TlAgS (P4/nmm)
functional: PBEsol
atomic volume: 22.5 Å³/atom